First-principles data

At the HSE06, without spin-orbit coupling level, wurtzite-derived zinc titanium nitride shows a calculated band gap energy E<sub>g</sub> of the photodiode material of 3.54 eV.